{"formula": "orthorhombic SrPd2SnP", "sg": "Fmm2, no. 42", "xc": "r2SCAN", "lattice parameter a [angstrom]": 6.304, "b [angstrom]": 6.314, "lattice parameter c [angstrom]": 10.37, "density [g/cm3]": 7.241, "⟨dNN⟩ [angstrom]": 2.668, "mean separation ⟨d⟩ between phosphorus and its 5 closest neighbors [angstrom]": 2.505}
{"formula": "L12-ordered CoPt3", "xc": "PBEsol", "lattice parameter a [angstrom]": 3.830, "lab value": "a = 3.83 Å (cP4)"}
{"formula": "tetragonal CeMnSi", "sg": "P4/nmm, no. 129", "case": "Ga replacing Si, 1 in every 8 substituted", "xc": "r2SCAN", "lattice parameter a [angstrom]": 4.175, "lattice parameter c [angstrom]": 6.406, "mean distance between the dopant and its 4 nearest neighbours [angstrom]": 2.469, "ΔV_atom/V_atom [%]": 0.731}
{"formula": "fergusonite lutetium niobate", "case": "Mn replacing Nb, 1 in every 4 substituted", "xc": "HSE06", "lattice parameter a [angstrom]": 7.333, "b [angstrom]": 10.92, "lattice parameter c [angstrom]": 5.155, "mean distance between the dopant and its 4 nearest neighbours [angstrom]": 1.700, "ΔV_atom/V_atom [%]": -0.618}